Task: estimate the PET-OMat-S (machine-learned potential) result for the neutral point defect H(i) in Ca3Cu2Zn2P4 (P-3m1, trigonal) (44-atom cell, μi = μi(pure element)).
Answer: ΔEf 0.6 eV

Q: What does HISS+SOC give for the (100) surface of Zn2NBr (Pna21) (15.5 Å film)?
A: The CBM depth below vacuum is 3.4 eV.

Q: What does WC give for Na3Ba3SbBi2 (P-62m, hexagonal)?
A: The average volume per atom is 36 Å3/atom.

Q: What does HSE06 give for Mn5Ga6 (Immm, orthorhombic)?
A: The DOS within ~0.4 eV of EF is 0.326 states/eV per atom, the DOS spin polarization near EF is -31.36 % and the maximum local spin moment is 3.851 Bohr magnetons.

Task: estimate the r2SCAN result for CoAg3Ti2Al2 (C222, orthorhombic).
Answer: average volume per atom 15 Å3/atom

Q: What does r2SCANh give for the point defect Cl(Br) in Ca4N2BrI (R-3m, rhombohedral) (1 out of 4)?
A: The calculated widest band gap in the vicinity of the Fermi level is 3.391 eV and the calculated HOMO-LUMO energy gap ΔEHL is 3.391 eV.

Q: What does LDA give for the point defect As(Si) in MoNi2Si2 (P4/mbm, tetragonal) (1 out of 12) (remark: doubtful: it includes the strain energy of another functional's geometry)?
A: The substitution energy is 1.2 eV.

Task: estimate the HSE06 result for Sn2Zr3Se8(110) surface (C2/m, monoclinic) (film 6.7 angstroms in thickness).
Answer: CBM depth below vacuum 4.2 eV

Task: estimate the BEEF-vdW result for Hf2Zr2N3 (P-1).
Answer: DOS within ~0.4 eV of EF 0.381 states/eV per atom

Q: What does PET-OMat-S (machine-learned potential) give for VRu3 (Pm-3m, cubic) (remark: without LO-TO splitting)?
A: The highest-frequency Γ mode without LO–TO splitting is 177 cm⁻¹.

Q: What does PET-OMAD-S (machine-learned potential) give for a (010) slab of potassium cyanide (KCN) (Cc, monoclinic) (film 8.7 angstroms in thickness)?
A: The surface energy γ is 0.2 J/m².

Q: What does PBEsol give for BaMgCdPAs (Cmc21)?
A: The average volume per atom is 25 Å3/atom.

Task: estimate the r2SCAN+D3(BJ) result for the neutral point defect Se(Te) (site 1 of 4) in HfZrSe2Te2 (Pm, monoclinic) (supercell of 24 atoms).
Answer: average outward breathing displacement of the defect's nearest neighbours -0.055 angstrom and maximum host-atom displacement Δr_max 0.066 angstrom

Q: What does PBEsol give for the neutral point defect Hf(Mg) (13-fold site) in Mg2Hf2Pt3 (R3m, rhombohedral) (28-atom cell, μi = μi(pure element))?
A: The ΔEf is 0.7 eV.

Q: What does PBEsol give for SrZn2F6(11-20) surface (P-31m, trigonal) (film 8.0 angstroms in thickness)?
A: The calculated E_gap is 4.3 eV.

Task: estimate the vdW-DF result for the point defect W(V) (site 1 of 2) in CaZrV2O8 (I-4m2, tetragonal) (1 out of 6) (remark: doubtful: it includes the strain energy of another functional's geometry).
Answer: substitution energy 2.2 eV

Task: estimate the PBEsol+DMFT result for Fe2Co2Al7(010) surface (C2/m, monoclinic) (film 11.1 angstroms in thickness).
Answer: largest lasting magnetic moment of any d shell in the paramagnetic regime 0.636 Bohr magnetons, instantaneous d-shell moment (maximum over sites) 1.790 Bohr magnetons and QP mass enhancement 1.726

Task: estimate the LDA result for the neutral point defect Zn(Pt) (5-fold site) in Ba2Pt3ZnSi4 (P-4m2, tetragonal) (30-atom cell, μi = μi(pure element)) (remark: doubtful: it includes the strain energy of another functional's geometry).
Answer: ΔEf 1.7 eV

Task: estimate the LDA result for Li2CaGe(110) surface (Fm-3m, cubic) (film 6.9 angstroms in thickness).
Answer: DOS within ~0.2 eV of EF 0.265 states/eV per atom

Q: What does PBEsol give for FePt3Ga (C2/c, monoclinic) (remark: without LO-TO splitting)?
A: The highest-frequency Γ mode without LO–TO splitting is 239 cm⁻¹.

Q: What does N12 give for Sn3SiGe (Imm2, orthorhombic) (remark: doubtful: it includes the strain energy of another functional's geometry)?
A: The heat of formation is 0.1 eV/atom.

Task: estimate the HSE06 result for BaPd2Ge(11-20) surface (P63/mmc, hexagonal) (film 4.4 angstroms in thickness).
Answer: ionization potential (IP) 3.3 eV

Task: estimate the MS2 result for Mg7Zn (P-6m2) (remark: doubtful).
Answer: DOS within ~0.4 eV of EF 0.318 states/eV per atom

Q: What does PBEsol+SOC give for americium(III) chloride (AmCl3) (P63/m, hexagonal)?
A: The maximum local spin moment is 5.641 Bohr magnetons and the largest magnitude of the atomic orbital moment μL is 1.769 Bohr magnetons.